First-principles data

At the HSE06 level, Cu at an interstitial site neighboring Ba replacing Hf (Cu_{i}–Ba_{Hf}) in monoclinic HfO2 in P21/c (charge +1, spin 1, about C1 symmetry, nucleus: Cu with 4 O at 1.90 to 1.93 Å and 2 Hf at 2.55 to 2.56 Å, part of the defect and with the most spin) (remark: transition-metal guests' couplings missed their lab check; much of the isotropic part may be the PAW potential's error; the orbital term is left out, and may be large) shows a principal ⁶³Cu hyperfine value (smallest in size) of -58.9 MHz, a principal ⁶³Cu hyperfine value (middle in size) of -62.9 MHz, a principal ⁶³Cu hyperfine value (largest in size) of -445 MHz and a core-polarization part of the isotropic ⁶³Cu hyperfine coupling of -95.9 MHz.